| formula | symmetry | method | real part of the dielectric constant at a wavelength of 633 nm | imaginary part of the dielectric function at 633 nm |
|---|---|---|---|---|
| NbTi2Se6 | C2/m | r2SCAN+rVV10 | 0.10 | 5.8 |
| SnRh2Y | P6_3/mmc | r2SCAN meta-GGA | -5.9 | 17 |
| IrZr2 | Pnma | r2SCAN meta-GGA | 3.6 | 20 |
| MnMgB4 | P6/mmm | r2SCAN meta-GGA | 4.6 | 9.4 |
| In3ZnSc5 | P6_3/mcm | r2SCAN meta-GGA | -4.5 | 11 |
| GaIn2Mg9 | P4/mmm | r2SCAN meta-GGA | -29 | 17 |
| PdLa3C | C2/m | r2SCAN meta-GGA | 0.28 | 17 |
| Pd5Sn2 | Cccm | r2SCAN meta-GGA | -6.9 | 18 |
| Au9Pt3Sr | C2/m | r2SCAN meta-GGA | -3.4 | 19 |
| Y5PS4 | I4/m | r2SCAN meta-GGA | -4.5 | 1.5 |
| Ga3Zn5La2 | Ibam | r2SCAN meta-GGA | 2.1 | 22 |
| Rh2NiW | I4/mmm | r2SCAN meta-GGA | 7.3 | 35 |
| Ni2YCe2Si2 | R-3m | r2SCAN meta-GGA | -2.4 | 25 |
| RhNb6Ti2 | C2/m | r2SCAN meta-GGA | -9.1 | 30 |
| Zn4NiLa | P-6m2 | r2SCAN meta-GGA | -1.3 | 17 |
| perovskite PdEuH3 | - | r2SCAN meta-GGA | -1.3 | 3.8 |
| Zn6AuPt5 | Cmmm | r2SCAN meta-GGA | -6.0 | 13 |
| SnSb2Te3 | P-3m1 | r2SCAN+rVV10 | 9.3 | 42 |
| Zn2RuY2 | Immm | r2SCAN meta-GGA | 0.49 | 16 |
| RhMg4 | I4/m | r2SCAN meta-GGA | -1.6 | 15 |
| Al6GaMg | Amm2 | r2SCAN meta-GGA | -54 | 36 |
| full-Heusler PbMnRh2 | - | r2SCAN meta-GGA | 2.5 | 17 |
| Ga2Co2YB | P4/mmm | r2SCAN meta-GGA | 3.6 | 12 |
| Ru7Zr4Ge6 | Im-3m | r2SCAN meta-GGA | 23 | 37 |
| SnIn2 | C2/m | r2SCAN meta-GGA | -37 | 26 |
| AuLiCsSb | R3m | r2SCAN+rVV10 | 8.8 | 8.3 |
| GaAgLa | P-6m2 | r2SCAN meta-GGA | -4.0 | 20 |
| RuCrV2 | P4/mmm | r2SCAN meta-GGA | 21 | 37 |
| HfBiSe | C2/m | r2SCAN+rVV10 | -0.99 | 14 |
| Pd6Si | Cmcm | r2SCAN meta-GGA | -7.8 | 21 |
| Sn2Pr | Cmmm | r2SCAN meta-GGA | -3.6 | 19 |
| RhNi2MgB | P4/mmm | r2SCAN meta-GGA | -11 | 21 |